DFT results

α-cristobalite SiO2(101) with 4.9 single silanols per nm², band of the C-H stretch of CH2 bonded to C and N (mixed with the antisymmetric C-H stretch of CH2 bonded to two C; the highest in wavenumber of 3 such; one mode per cell) at the reacting site after the step O-H* + SiMe3(NC4H8) → O-SiMe2(NC4H8)* + CH4, 1.6 nm² cell; rev-vdW-DF2 (remark: the product may have lower forms); mean length of the stretching bonds: 1.099 Å